Simulation summary

compound & space group & theory & magnetic moment [μ_B/atom] \\
\hline
Mo2I & P-3m1 & r2SCAN & 0.0 \\
Tc3OsN2 & P3m1, no. 156 & r2SCAN & 0.0 \\
tetragonal PdO & - & HSE06 & 0.0 \\
Na4Fe3Ge3O12(O3) & P-4 & r2SCAN+U & 0.0 \\